DFT results

When one NH3 molecule in organosilicate glass (SiCOH) with CH3/Si = 1/3 (Si₃₀C₁₀O₅₅H₃₀ model) (at the bottleneck of one simulation cell, centered 1.92 Å from the nearest atom of the unperturbed glass, shortest guest–host contact N···H 2.20 Å) is calculated with transition-state theory on r²SCAN+rVV10 (remark: not checked against measurements; the glass is a bond-switching model; uncertain by an order of magnitude or more; a real film may be far more permeable), the common logarithm of that cell's permeation coefficient in mol/(m s Pa) for a dilute gas at 200 °C is -14.3 and the common logarithm of that cell's permeation coefficient in mol/(m s Pa) for a dilute gas at 400 °C is -14.3.
When one HF molecule in non-crystalline SiOCN with 11 atom % H (represented by Si₄₀O₄₀N₁₈C₁₀H₁₄) is calculated with transition-state theory on r²SCAN+rVV10 (remark: not checked against measurements; the glass is a bond-switching model; may hold only below about 10^0 Pa; for the intact gas, which may also react with the glass; uncertain by an order of magnitude or more; a real film may be far more permeable; in some cells one of the path's saddles is unconfirmed, so the barrier may be too low, or the gas only turns or shifts at the saddle), the lg P at 25 °C (permeability P in mol/(m·s·Pa), dilute permeant, median over 5 cells) is -10.6.
We ran transition-state theory on r²SCAN+rVV10 on one Kr atom in bond-switching model of amorphous SiO₂ at normal density (passing through a ring of 7 Si and 7 O at one periodic cell's bottleneck, centred 2.27 Å from the nearest atom of the undisturbed structure, closest contact 2.65 Å between Kr of the gas and O of the glass) (remark: this method missed its lab check on average over such films; the glass is a bond-switching model; uncertain by an order of magnitude or more; this model of silica is too open, and so too permeable) and found that its common logarithm of that cell's permeation coefficient in mol/(m s Pa) for a dilute gas at 25 °C is -37.9, its common logarithm of that cell's permeation coefficient in mol/(m s Pa) for a dilute gas at 200 °C is -29.2, its common logarithm of that cell's permeation coefficient in mol/(m s Pa) for a dilute gas at 400 °C is -24.8 and its common logarithm of that cell's permeation coefficient in mol/(m s Pa) for a dilute gas at 900 °C is -20.3.
We ran transition-state theory on rev-vdW-DF2 on r²SCAN+rVV10 geometries on one triplet O2 molecule in organosilicate glass (SiCOH) with two methyl groups to three Si (modelled as Si27C18O45H54) (remark: not checked against measurements; the glass is a bond-switching model; the search can miss sites where the gas takes an electron or reacts; uncertain by an order of magnitude or more; a real film may be far more permeable; in some cells what the saddle joins is unconfirmed, or the top is approximate, as no saddle converged, or the gas only turns or shifts at the saddle) and found that its lg P at 25 °C (permeability P in mol/(m·s·Pa), dilute permeant, median over 5 cells) is -18.0, its lg P at 200 °C (permeability P in mol/(m·s·Pa), dilute permeant, median over 5 cells) is -16.6 and its lg P at 400 °C (permeability P in mol/(m·s·Pa), dilute permeant, median over 5 cells) is -15.8.
We ran transition-state theory on PBE0-D3(BJ) on r²SCAN+rVV10 geometries on one triplet O2 molecule in amorphous Si4O5N2 (remark: not checked against measurements; a learned potential made the glass; the search can miss sites where the gas takes an electron or reacts; uncertain by an order of magnitude or more; a real film may be far more permeable) and found that its lg P at 25 °C (permeability P in mol/(m·s·Pa), dilute permeant, median over 5 cells) is -40.8, its lg P at 200 °C (permeability P in mol/(m·s·Pa), dilute permeant, median over 5 cells) is -31.3, its lg P at 400 °C (permeability P in mol/(m·s·Pa), dilute permeant, median over 5 cells) is -26.5 and its lg P at 900 °C (permeability P in mol/(m·s·Pa), dilute permeant, median over 5 cells) is -21.5.
We ran transition-state theory on r²SCAN on r²SCAN+rVV10 geometries on one CO2 molecule in BPSG with an atomic ratio B:P:Si = 3:2:14 (modeled as Si₂₈B₆P₄O₇₅) (remark: not checked against measurements; the glass is a bond-switching model; uncertain by an order of magnitude or more; a real film may be far more permeable) and found that its lg P at 200 °C (permeability P in mol/(m·s·Pa), dilute permeant, median over 5 cells) is -28.5, its lg P at 400 °C (permeability P in mol/(m·s·Pa), dilute permeant, median over 5 cells) is -24.7 and its lg P at 900 °C (permeability P in mol/(m·s·Pa), dilute permeant, median over 5 cells) is -20.7.
We ran transition-state theory on rev-vdW-DF2 on r²SCAN+rVV10 geometries on one NO molecule in amorphous Si-O-C network in which 9% of the atoms are C and none are H (model stoichiometry Si₄₂C₁₀O₆₄) (remark: not checked against measurements; the glass is a bond-switching model; the search can miss sites where the gas takes an electron or reacts; uncertain by an order of magnitude or more; a real film may be far more permeable; in some cells what the saddle joins is unconfirmed, or the top is approximate, as no saddle converged, or the barrier is only a lower bound for its path) and found that its lg P at 25 °C (permeability P in mol/(m·s·Pa), dilute permeant, median over 5 cells) is -23.8, its lg P at 200 °C (permeability P in mol/(m·s·Pa), dilute permeant, median over 5 cells) is -20.7, its lg P at 400 °C (permeability P in mol/(m·s·Pa), dilute permeant, median over 5 cells) is -19.0 and its lg P at 900 °C (permeability P in mol/(m·s·Pa), dilute permeant, median over 5 cells) is -17.2.